Calculated properties

DFT (PBEsol) run on orthorhombic ordered TiSi₀.₅Ge₀.₅ [Pmmm], at 20 GPa finished: N(E_F) = 0.482 states/eV per atom
DFT (PBEsol) run on NaCl-type CsBr finished: atomic volume = 46 Å3/atom
PBE+U run on rhombohedral Li₂NiTi₃O₈ [R3] finished: E_form = -2.9 eV per atom
DFT-LDA run on tetragonal ZnSbAsO [P4/nmm] finished: computed band gap = 0.0 eV
CHGNet 0.3.0 (machine-learned potential) run on CsCl-type MgLi finished: atomic volume = 20 Å3/atom
DFT (PBEsol) run on monoclinic GeSi₂O₆ [C2], -1% (001) biaxial strain finished: longest Ge–X distance (X = first-shell neighbor) = 1.743 Å, lattice strain Δd/d_0 of the (001) planes = 0.348 %
DFT (PBEsol) run on monoclinic Ir₃Al₄ [C2/m] finished: atomic volume = 17 Å3/atom
DFT (PBEsol) run on monoclinic Ge₄HfSnO₈ [P2/m] finished: hole eff. mass (directional harmonic avg.) = 1.217 m_0